DFT results

Task: estimate the DFT-HSE06 result for the Sn<sub>Pt</sub> defect in MnP-type PtSi (sublattice concentration 1/16).
Answer: substitution energy 4.61 eV

Task: estimate the BEEF-vdW result for the S<sub>As</sub> defect (site 2 of 2) in Ba<sub>2</sub>GeAs<sub>2</sub> (P2<sub>1</sub>/c, no. 14) (sublattice concentration 1/16) (remark: doubtful: it includes the strain energy of another functional's geometry).
Answer: substitution energy -0.87 eV

Q: What does DFT-r2SCAN give for the Hf<sub>Nb</sub> defect in NbTa (Fd-3m, no. 227) (sublattice concentration 1/16)?
A: The substitution energy is 0.31 eV.

Q: What does DFT-PBEsol give for As substituting for S (site 1 of 2) in Cd5S3Se2 (Cm) (1 in 9)?
A: The substitution energy is 2.26 eV.

Q: What does DFT-PBEsol give for the Te<sub>As</sub> defect in Li<sub>3</sub>Cs<sub>3</sub>As<sub>2</sub> (R-3m, no. 166) (sublattice concentration 1/8) (remark: doubtful)?
A: The substitution energy is -0.56 eV.

Task: estimate the DFT (LDA) result for the Re<sub>Au</sub> defect (next to 10 Au and 2 Sn) in SnAu<sub>5</sub> (R32, no. 155) (sublattice concentration 1/20) (remark: doubtful: it includes the strain energy of another functional's geometry).
Answer: substitution energy 2.35 eV

Q: What does DFT-r2SCAN give for the Zn<sub>Mg</sub> defect (site 1 of 2) in In<sub>2</sub>Mg<sub>3</sub>Ge<sub>3</sub>N<sub>8</sub> (P-4, no. 81) (sublattice concentration 1/6)?
A: The substitution energy is 1.56 eV.

Q: What does rev-vdW-DF2 give for the P<sub>C</sub> defect in Zr<sub>2</sub>HfCN<sub>2</sub> (I4/mmm, no. 139) (sublattice concentration 1/5) (remark: doubtful: it includes the strain energy of another functional's geometry)?
A: The substitution energy is 1.43 eV.

Q: What does DFT-PBEsol give for Ru substituting for Ir (next to 10 Ir and 2 Mn) in MnIr8 (I4/mmm) (1 in 24)?
A: The substitution energy is 0.01 eV.

Q: What does DFT-PBEsol give for the Ga<sub>In</sub> defect in Al<sub>2</sub>InAs<sub>3</sub> (Pmn2<sub>1</sub>, no. 31) (sublattice concentration 1/4)?
A: The substitution energy is -0.26 eV.

Task: estimate the DFT-HSE06 result for the Co<sub>Cu</sub> defect in SnCuBa (P-6m2, no. 187) (sublattice concentration 1/8).
Answer: substitution energy 0.21 eV

Q: What does DFT-r2SCAN give for the Ag<sub>Cu</sub> defect in In<sub>2</sub>CuPd<sub>5</sub> (Pbam, no. 55) (sublattice concentration 1/4)?
A: The substitution energy is 0.12 eV.

Task: estimate the OFR2 result for the Cu<sub>Al</sub> defect in delafossite AlAgO<sub>2</sub> (R-3m, no. 166) (sublattice concentration 1/7) (remark: doubtful: it includes the strain energy of another functional's geometry).
Answer: substitution energy 6.34 eV

Task: estimate the AM05 result for Ir substituting for Rh in Hf3Rh2In3 (P-62m) (1 in 6) (remark: doubtful: it includes the strain energy of another functional's geometry).
Answer: substitution energy -0.16 eV

Task: estimate the DFT-r2SCAN result for Se substituting for Ti in Ba2TiO4 (P21/c) (1 in 4).
Answer: substitution energy 8.13 eV

Q: What does TM give for the Ga<sub>Al</sub> defect in AlF<sub>3</sub> (Pm-3m, no. 221) (sublattice concentration 1/16) (remark: doubtful: it includes the strain energy of another functional's geometry)?
A: The substitution energy is 4.09 eV.

Q: What does PET-MAD-S 1.6 (machine-learned potential) give for the Sb<sub>As</sub> defect (site 2 of 2) in Y<sub>4</sub>SiAs<sub>2</sub>Se (I-4m2, no. 119) (sublattice concentration 1/8)?
A: The substitution energy is 1.11 eV.

Q: What does DFT-PBEsol give for the Mg<sub>Ti</sub> defect (next to 1 Al, 12 Fe and 3 Ti) in AlFe<sub>8</sub>Ti<sub>3</sub> (P3m1, no. 156) (sublattice concentration 1/9)?
A: The substitution energy is 1.50 eV.

Q: What does DFT-HSE06 give for Mg substituting for Ti in TiCoNi2Al4 (P4/mmm) (1 in 4)?
A: The substitution energy is 1.07 eV.

Task: estimate the DFT-PBEsol result for the Au<sub>Sn</sub> defect in D019 SnNi<sub>3</sub> (sublattice concentration 1/6).
Answer: substitution energy 1.27 eV

Q: What does DFT-HSE06 give for the Sn<sub>In</sub> defect (site 1 of 5) in GaIn<sub>5</sub>As<sub>4</sub>Sb<sub>2</sub> (Pmm2, no. 25) (sublattice concentration 1/10) (remark: doubtful)?
A: The substitution energy is 1.10 eV.

Task: estimate the DFT-HSE06 result for the S<sub>O</sub> defect in AuCuO<sub>2</sub> (P6<sub>3</sub>/mmc, no. 194) (sublattice concentration 1/16).
Answer: substitution energy 1.64 eV

Q: What does DFT-r2SCAN give for Nb substituting for Mn in MnAl12 (Im-3) (1 in 4)?
A: The substitution energy is -0.13 eV.

Q: What does SevenNet-0 (machine-learned potential) give for Cl substituting for F (site 1 of 3) in a sheet of In3SeF7 (1 in 21)?
A: The substitution energy is 1.59 eV.